Computed values

HfTiC [Pmmn] was studied in r²SCAN, where its Hf 5d projected DOS at the Fermi level (states/eV per Hf atom) equals 0.97, its Ti 3d projected DOS at the Fermi level (states/eV per Ti atom) equals 0.52 and its C 2p projected DOS at the Fermi level (states/eV per C atom) equals 0.059.
Within r²SCAN, ordered TiGe₀.₂₅Si₁.₇₅ [I2₁2₁2₁] is found to have a Ti 3d projected DOS at the Fermi level (states/eV per Ti atom) of 0.75, a Ge 4s projected DOS at the Fermi level (states/eV per Ge atom) of 0.013, a Ge 4p projected DOS at the Fermi level (states/eV per Ge atom) of 0.13 and a Si 3p projected DOS at the Fermi level (states/eV per Si atom) of 0.12.